Simulation summary

r2SCAN gives a neutral missing iridium atom (site 1 of 2) in Ti3Nb3Ir2 (space group #25) (32-atom supercell) a density of states within about 0.4 eV of the Fermi energy of 0.881 states/eV per atom.
r²SCAN+rVV10 predicts that Ca8PN4 (space group #216) (remark: doubtful: the average over energy may be far from the value at the Fermi level itself, and can even change the other way) has a density of states within about 0.4 eV of the Fermi energy of 0.197 states/eV per atom.
LDA gives Ti substituting for W (site 2 of 2) in W3Cr2N5 (space group P-6m2) (1 in 12) a density of states within about 0.4 eV of the Fermi energy of 0.643 states/eV per atom.
PBEsol gives N substituting for Ge (site 3 of 6) in Sn3Ge3Si (space group Cm) (16.7% N) a density of states within about 0.4 eV of the Fermi energy of 0.190 states/eV per atom.
PBEsol gives a neutral rhodium-on-aluminum antisite in Rh3Al (space group #127) (32-atom supercell) a density of states within about 0.4 eV of the Fermi energy of 0.893 states/eV per atom.
PBEsol gives Zr2Co2Au (space group P4/mbm) a density of states within about 0.4 eV of the Fermi energy of 0.945 states/eV per atom.
r²SCAN+SOC predicts that an iron atom occupying a manganese lattice site in quadruple perovskite EuCu3Mn4O12 (1/8 substitution) (remark: not the ground state) has a density of states within about 0.4 eV of the Fermi energy of 0.264 states/eV per atom, a total spin moment per cell of 44.79 μ_B, a maximum local spin moment of 5.991 μ_B and a maximum on-site orbital magnetic moment (absolute value) of 0.430 μ_B.
mBEEF gives a niobium atom occupying a scandium lattice site in YScRhNi (space group #216) (1/8 substitution) a density of states within about 0.4 eV of the Fermi energy of 0.641 states/eV per atom.
PBEsol gives a gold atom occupying a platinum lattice site (next to 11 Fe and 1 Mn) in MnFe8Pt3 (space group #10) (1/6 substitution) (remark: not the ground state) a density of states within about 0.4 eV of the Fermi energy of 1.149 states/eV per atom, a spin polarisation of the electronic states near the Fermi level of -24.05 %, a total spin moment per cell of 49.74 μ_B and a maximum local spin moment of 3.122 μ_B.
HSE06 predicts that a neutral silicon-on-copper antisite (site 2 of 3) in Sr2NiCu3Si2 (space group #156) (32-atom supercell) has a density of states within about 0.4 eV of the Fermi energy of 0.289 states/eV per atom.
HSE06 predicts that a tantalum atom occupying a titanium lattice site in Ti2Rh6B (space group #225) (1/8 substitution) has a density of states within about 0.4 eV of the Fermi energy of 0.411 states/eV per atom.
HISS gives a neutral Sn vacancy (site 4 of 7) in SnGe (space group R3m) (42-atom cell) a density of states within about 0.4 eV of the Fermi energy of 0.155 states/eV per atom.
PBEsol gives BaRh3Ge2 (space group #74) a density of states within about 0.4 eV of the Fermi energy of 0.404 states/eV per atom.
r2SCAN gives Ti6CuTeSe (space group #174) a density of states within about 0.4 eV of the Fermi energy of 0.732 states/eV per atom and a ΔH_mix relative to Ti6CuTe2 (P-62m) and Ti6CuSe2 (P-62m) of 6.572 meV atom⁻¹.
LDA predicts that CaY6Se8 (space group #225) has a density of states within about 0.4 eV of the Fermi energy of 0.285 states/eV per atom.
rVV10 gives an indium atom occupying a ruthenium lattice site in Ru2Al3 (space group #139) (1/10 substitution) a density of states within about 0.4 eV of the Fermi energy of 0.300 states/eV per atom.
PBEsol predicts that a germanium atom occupying an aluminum lattice site (next to 12 Sc) in Sc5Al3 (space group #12) (1/12 substitution) (remark: doubtful: it relaxed to a cell whose proportions differ from the given one's by over 8%) has a density of states within about 0.4 eV of the Fermi energy of 1.045 states/eV per atom.
HISS+SOC predicts that Sc2TiRu3Si3 (space group Cm) has a density of states within about 0.4 eV of the Fermi energy of 0.221 states/eV per atom.
PBEsol predicts that an iridium atom occupying a tin lattice site in Ta3Sn (space group #223) (1/8 substitution) has a density of states within about 0.4 eV of the Fermi energy of 0.934 states/eV per atom.
AM05 gives a neutral missing magnesium atom in MgAuCu2 (space group #123) (32-atom supercell) a density of states within about 0.4 eV of the Fermi energy of 0.304 states/eV per atom.
HSEsol predicts that Re substituting for Mo in Mo4MnB2Si (space group Fmmm) (1 in 16) (remark: not the ground state) has a density of states within about 0.4 eV of the Fermi energy of 0.390 states/eV per atom, a spin polarisation of the electronic states near the Fermi level of 20.78 %, a total spin moment per cell of 12.84 μ_B and a maximum local spin moment of 3.319 μ_B.
BEEF-vdW gives a neutral missing zinc atom (site 2 of 3) in CaMg2Zn9 (space group #12) (36-atom supercell) a density of states within about 0.4 eV of the Fermi energy of 0.295 states/eV per atom.
r²SCAN+D3(BJ)-ATM+SOC gives TiTaCu2Ge4 (space group #99) a density of states within about 0.4 eV of the Fermi energy of 0.230 states/eV per atom.
HSE06 gives a neutral missing oxygen atom (site 2 of 2) in Ba5LaO6 (space group #12) (36-atom supercell) a density of states within about 0.4 eV of the Fermi energy of 0.220 states/eV per atom.
r2SCAN predicts that a neutral missing tantalum atom (site 2 of 2) in TaNbN2 (space group #189) (36-atom supercell) has a density of states within about 0.4 eV of the Fermi energy of 0.177 states/eV per atom.
MS1 gives a neutral missing copper atom (site 1 of 2) in TiCu6Al6 (space group #12) (26-atom supercell) a density of states within about 0.4 eV of the Fermi energy of 0.339 states/eV per atom.
MS-PBEl gives Cu4Ni (space group #87) a density of states within about 0.4 eV of the Fermi energy of 0.509 states/eV per atom.
r2SCAN gives Ag5Se (space group #189) a density of states within about 0.4 eV of the Fermi energy of 0.208 states/eV per atom.
rMS-RPBEl predicts that Co4Ni2Al9 (space group #146) has a density of states within about 0.4 eV of the Fermi energy of 0.616 states/eV per atom.
rev-vdW-DF2 gives an indium atom occupying a tin lattice site (site 3 of 3) in Sn5Se6 (space group #12) (dopant: In, 5%) a density of states within about 0.4 eV of the Fermi energy of 0.439 states/eV per atom.
HSE06 gives TiCu2Al (space group #225) a density of states within about 0.4 eV of the Fermi energy of 0.317 states/eV per atom.
r²SCAN+SOC predicts that a gallium atom occupying a silicon lattice site (next to 1 Si, 5 Ti and 3 Zr) in Zr2Ti3Si4 (space group #14) (1/16 substitution) has a density of states within about 0.4 eV of the Fermi energy of 0.614 states/eV per atom.